Computed values

Pa3Ge(221) slab (space group Pm-3m)
functional: DFT-r2SCAN
surface energy: 1.66 J/m²